Calculated properties

When Sc$_{4}$Pt$_{3}$Cu [R-3m] is calculated with r2SCAN, the bare Drude plasma energy is 4.70 eV, the lowest plasmon energy is 12.49 eV, the plasmonic quality factor −ε$_{1}$/ε$_{2}$ at 633 nm is 0.88, the solar absorptance at zero transmittance is 37 %, the fraction of daylight transmitted by a 10-nm-thick film is 55 % and the width of the hyperbolic region is 0.00 eV. When PdAu$_{2}$Sb$_{4}$ [C2/m] is calculated with r2SCAN, the bare Drude plasma energy is 5.24 eV, the lowest unscreened intraband plasma energy over electric-field directions is 4.19 eV, the lowest plasmon energy is 15.35 eV, the plasmonic quality factor −ε$_{1}$/ε$_{2}$ at 633 nm is 0.64, the solar absorptance at zero transmittance is 28 % and the fraction of daylight transmitted by a 10-nm-thick film is 17 %. We ran r2SCAN on Zr$_{6}$PdBi$_{2}$ [P-62m] and found that its bare Drude plasma energy is 3.15 eV, its lowest unscreened intraband plasma energy over electric-field directions is 1.69 eV, its lowest plasmon energy is 15.97 eV, its solar absorptance at zero transmittance is 44 %, its fraction of daylight transmitted by a 10-nm-thick film is 25 % and its width of the hyperbolic region is 0.00 eV. We ran r2SCAN on HoRh$_{3}$B$_{2}$ [P6/mmm] and found that its bare Drude plasma energy is 4.93 eV, its lowest unscreened intraband plasma energy over electric-field directions is 2.94 eV, its lowest plasmon energy is 12.97 eV, its plasmonic quality factor −ε$_{1}$/ε$_{2}$ at 633 nm is 0.14, its solar absorptance at zero transmittance is 40 % and its fraction of daylight transmitted by a 10-nm-thick film is 30 %. When AgMn$_{2}$Cl$_{6}$ [P-31m] is calculated with r²SCAN+U, the bare Drude plasma energy is 1.46 eV, the lowest unscreened intraband plasma energy over electric-field directions is 1.38 eV, the lowest plasmon energy is 1.24 eV, the transparency bandwidth above the plasmon resonance is 0.00 eV, the solar absorptance at zero transmittance is 82 % and the fraction of daylight transmitted by a 10-nm-thick film is 91 %. We ran r2SCAN on MgTi$_{4}$GaN$_{2}$ [P-6m2] and found that its bare Drude plasma energy is 2.41 eV, its lowest unscreened intraband plasma energy over electric-field directions is 1.67 eV, its lowest plasmon energy is 15.04 eV, its solar absorptance at zero transmittance is 46 %, its fraction of daylight transmitted by a 10-nm-thick film is 24 % and its width of the hyperbolic region is 0.00 eV. We ran r2SCAN on ordered CaIn$_{0.2}$Ga$_{0.8}$ [P4/mmm] and found that its bare Drude plasma energy is 6.22 eV, its lowest unscreened intraband plasma energy over electric-field directions is 6.02 eV, its lowest plasmon energy is 11.30 eV, its plasmonic quality factor −ε$_{1}$/ε$_{2}$ at 633 nm is 1.0, its solar absorptance at zero transmittance is 31 % and its fraction of daylight transmitted by a 10-nm-thick film is 41 %. We ran r2SCAN on Zr$_{3}$PdAl$_{3}$Ge$_{2}$ [P-62m] and found that its bare Drude plasma energy is 2.59 eV, its lowest unscreened intraband plasma energy over electric-field directions is 2.14 eV, its lowest plasmon energy is 17.21 eV, its solar absorptance at zero transmittance is 46 %, its fraction of daylight transmitted by a 10-nm-thick film is 23 % and its width of the hyperbolic region is 0.00 eV. We ran r2SCAN on Y2Rh5GaB2 [P4/mbm] and found that its bare Drude plasma energy is 2.97 eV, its lowest unscreened intraband plasma energy over electric-field directions is 2.51 eV, its lowest plasmon energy is 13.25 eV, its solar absorptance at zero transmittance is 48 %, its fraction of daylight transmitted by a 10-nm-thick film is 25 % and its width of the hyperbolic region is 0.00 eV. When YPd$_{4}$CuZn$_{2}$ [R-3m] is calculated with r2SCAN, the bare Drude plasma energy is 4.98 eV, the lowest unscreened intraband plasma energy over electric-field directions is 3.82 eV, the lowest plasmon energy is 11.15 eV, the plasmonic quality factor −ε$_{1}$/ε$_{2}$ at 633 nm is 0.47, the solar absorptance at zero transmittance is 35 % and the fraction of daylight transmitted by a 10-nm-thick film is 31 %. We ran r2SCAN on ScNi$_{4}$Ir [F-43m] and found that its bare Drude plasma energy is 2.99 eV, its plasmonic quality factor −ε$_{1}$/ε$_{2}$ at 633 nm is 0.28, its solar absorptance at zero transmittance is 36 %, its fraction of daylight transmitted by a 10-nm-thick film is 19 % and its mean imaginary dielectric constant ε₂ due to interband transitions at wavelengths of 800 to 2500 nm is 58. We ran r2SCAN on FeCo$_{2}$Ni [Cmme] and found that its bare Drude plasma energy is 6.66 eV, its lowest unscreened intraband plasma energy over electric-field directions is 6.59 eV, its lowest plasmon energy is 11.97 eV, its plasmonic quality factor −ε$_{1}$/ε$_{2}$ at 633 nm is 0.34, its solar absorptance at zero transmittance is 32 % and its fraction of daylight transmitted by a 10-nm-thick film is 20 %. We ran r2SCAN on Li$_{2}$SrZn$_{2}$Ge$_{2}$ [R-3m] and found that its bare Drude plasma energy is 2.73 eV, its lowest unscreened intraband plasma energy over electric-field directions is 2.03 eV, its lowest plasmon energy is 12.62 eV, its solar absorptance at zero transmittance is 59 %, its fraction of daylight transmitted by a 10-nm-thick film is 28 % and its width of the hyperbolic region is 0.01 eV. When LaAu$_{3}$Ga$_{4}$ [P4/mmm] is calculated with r2SCAN, the bare Drude plasma energy is 5.66 eV, the lowest unscreened intraband plasma energy over electric-field directions is 4.08 eV, the lowest plasmon energy is 13.29 eV, the plasmonic quality factor −ε$_{1}$/ε$_{2}$ at 633 nm is 0.06, the solar absorptance at zero transmittance is 34 % and the fraction of daylight transmitted by a 10-nm-thick film is 20 %. We ran r2SCAN on Mg$_{3}$Pd$_{2}$Zn$_{4}$ [C2/m] and found that its bare Drude plasma energy is 6.21 eV, its lowest unscreened intraband plasma energy over electric-field directions is 4.65 eV, its lowest plasmon energy is 12.41 eV, its plasmonic quality factor −ε$_{1}$/ε$_{2}$ at 633 nm is 0.89, its solar absorptance at zero transmittance is 26 % and its fraction of daylight transmitted by a 10-nm-thick film is 26 %. When Sr$_{2}$In$_{2}$Sn [C2/m] is calculated with r2SCAN, the bare Drude plasma energy is 2.60 eV, the lowest unscreened intraband plasma energy over electric-field directions is 1.23 eV, the lowest plasmon energy is 10.78 eV, the solar absorptance at zero transmittance is 50 %, the fraction of daylight transmitted by a 10-nm-thick film is 26 % and the width of the hyperbolic region is 0.32 eV. When Y$_{2}$ZrInN [P4/mmm] is calculated with r2SCAN, the bare Drude plasma energy is 3.20 eV, the lowest plasmon energy is 8.60 eV, the solar absorptance at zero transmittance is 50 %, the fraction of daylight transmitted by a 10-nm-thick film is 21 %, the width of the hyperbolic region is 0.00 eV and the mean imaginary dielectric constant ε₂ due to interband transitions at wavelengths of 800 to 2500 nm is 15. When Ba2Ag5Au12 [R-3m] is calculated with r2SCAN, the bare Drude plasma energy is 4.52 eV, the lowest unscreened intraband plasma energy over electric-field directions is 3.80 eV, the plasmonic quality factor −ε$_{1}$/ε$_{2}$ at 633 nm is 1.2, the solar absorptance at zero transmittance is 30 %, the fraction of daylight transmitted by a 10-nm-thick film is 45 % and the width of the hyperbolic region is 0.00 eV. When Sr$_{3}$Cu$_{4}$As$_{4}$ [P-3m1] is calculated with r2SCAN, the bare Drude plasma energy is 2.77 eV, the lowest unscreened intraband plasma energy over electric-field directions is 0.50 eV, the lowest plasmon energy is 13.77 eV, the solar absorptance at zero transmittance is 61 %, the fraction of daylight transmitted by a 10-nm-thick film is 37 % and the width of the hyperbolic region is 0.56 eV. When V$_{6}$SiC$_{3}$ [P2$_{1}$/m] is calculated with r2SCAN, the bare Drude plasma energy is 2.64 eV, the lowest unscreened intraband plasma energy over electric-field directions is 2.24 eV, the lowest plasmon energy is 22.44 eV, the plasmonic quality factor −ε$_{1}$/ε$_{2}$ at 633 nm is 0.01, the solar absorptance at zero transmittance is 42 % and the fraction of daylight transmitted by a 10-nm-thick film is 21 %. We ran r2SCAN on Gd5Si4 [Pnma] and found that its bare Drude plasma energy is 1.37 eV, its lowest unscreened intraband plasma energy over electric-field directions is 1.10 eV, its lowest plasmon energy is 14.32 eV, its solar absorptance at zero transmittance is 55 %, its fraction of daylight transmitted by a 10-nm-thick film is 27 % and its width of the hyperbolic region is 0.00 eV. We ran r2SCAN on Y$_{2}$RhIrGa [Imm2] and found that its bare Drude plasma energy is 3.60 eV, its lowest unscreened intraband plasma energy over electric-field directions is 2.47 eV, its lowest plasmon energy is 12.72 eV, its solar absorptance at zero transmittance is 45 %, its fraction of daylight transmitted by a 10-nm-thick film is 35 % and its width of the hyperbolic region is 0.00 eV. We ran r2SCAN on SrCuGaGe$_{2}$ [I-4m2] and found that its bare Drude plasma energy is 3.30 eV, its lowest unscreened intraband plasma energy over electric-field directions is 2.88 eV, its lowest plasmon energy is 13.93 eV, its solar absorptance at zero transmittance is 45 %, its fraction of daylight transmitted by a 10-nm-thick film is 17 % and its width of the hyperbolic region is 0.00 eV. We ran r²SCAN+rVV10 on NaTa$_{2}$Te$_{4}$ [C2/m] and found that its bare Drude plasma energy is 1.95 eV, its lowest unscreened intraband plasma energy over electric-field directions is 1.49 eV, its lowest plasmon energy is 17.84 eV, its solar absorptance at zero transmittance is 65 %, its fraction of daylight transmitted by a 10-nm-thick film is 51 % and its width of the hyperbolic region is 0.00 eV. When LaPdPt$_{3}$B [P6/mmm] is calculated with r2SCAN, the bare Drude plasma energy is 3.89 eV, the lowest unscreened intraband plasma energy over electric-field directions is 2.79 eV, the lowest plasmon energy is 20.00 eV, the plasmonic quality factor −ε$_{1}$/ε$_{2}$ at 633 nm is 0.00, the solar absorptance at zero transmittance is 40 % and the fraction of daylight transmitted by a 10-nm-thick film is 21 %. We ran r2SCAN on TaNb$_{2}$Ga$_{2}$ [P4/mbm] and found that its bare Drude plasma energy is 3.73 eV, its lowest unscreened intraband plasma energy over electric-field directions is 3.05 eV, its lowest plasmon energy is 19.29 eV, its solar absorptance at zero transmittance is 46 %, its fraction of daylight transmitted by a 10-nm-thick film is 25 % and its width of the hyperbolic region is 0.00 eV. We ran r2SCAN on ScTa2C3 [Immm] and found that its bare Drude plasma energy is 5.37 eV, its lowest unscreened intraband plasma energy over electric-field directions is 4.73 eV, its lowest plasmon energy is 18.23 eV, its solar absorptance at zero transmittance is 50 %, its fraction of daylight transmitted by a 10-nm-thick film is 42 % and its width of the hyperbolic region is 0.00 eV. We ran r2SCAN on Sr$_{2}$Ir$_{2}$In [Immm] and found that its bare Drude plasma energy is 3.57 eV, its lowest unscreened intraband plasma energy over electric-field directions is 2.42 eV, its lowest plasmon energy is 11.05 eV, its plasmonic quality factor −ε$_{1}$/ε$_{2}$ at 633 nm is 0.07, its solar absorptance at zero transmittance is 51 % and its fraction of daylight transmitted by a 10-nm-thick film is 32 %. We ran r2SCAN on BaGa$_{3}$Ge [I4mm] and found that its bare Drude plasma energy is 4.66 eV, its lowest unscreened intraband plasma energy over electric-field directions is 1.88 eV, its lowest plasmon energy is 12.39 eV, its solar absorptance at zero transmittance is 38 %, its fraction of daylight transmitted by a 10-nm-thick film is 16 % and its width of the hyperbolic region is 0.00 eV. We ran r2SCAN on CaMgAuAl [Cmc2$_{1}$] and found that its bare Drude plasma energy is 4.51 eV, its lowest unscreened intraband plasma energy over electric-field directions is 3.74 eV, its lowest plasmon energy is 10.85 eV, its plasmonic quality factor −ε$_{1}$/ε$_{2}$ at 633 nm is 0.05, its solar absorptance at zero transmittance is 38 % and its fraction of daylight transmitted by a 10-nm-thick film is 26 %. When Ca$_{3}$ZnSc$_{3}$S$_{8}$ [R-3m] is calculated with r2SCAN, the bare Drude plasma energy is 2.43 eV, the lowest unscreened intraband plasma energy over electric-field directions is 2.27 eV, the lowest plasmon energy is 0.95 eV, the transparency bandwidth above the plasmon resonance is 0.12 eV, the solar absorptance at zero transmittance is 78 % and the fraction of daylight transmitted by a 10-nm-thick film is 89 %. When NiRuIn2 [P4/mmm] is calculated with r2SCAN, the bare Drude plasma energy is 4.51 eV, the lowest unscreened intraband plasma energy over electric-field directions is 4.03 eV, the lowest plasmon energy is 12.73 eV, the plasmonic quality factor −ε$_{1}$/ε$_{2}$ at 633 nm is 0.15, the solar absorptance at zero transmittance is 46 % and the fraction of daylight transmitted by a 10-nm-thick film is 33 %.